First-principles data

With PBE0-D3(BJ)//ωB97X-D3(BJ), we obtain for the gas-phase dissociative electron attachment e⁻ + RuMeCl2 → RuMeCl⁻ + Cl (remark: not checked against measurements) a 0 K thermochemical limit for the reaction of 1.74 eV.
Calculations on dissociative electron attachment to gas-phase CuH producing Cu⁻ and H with r²SCAN-D4//ωB97X-D3(BJ) (remark: not checked against measurements) yield a 0 K thermochemical limit for the reaction of 1.55 eV.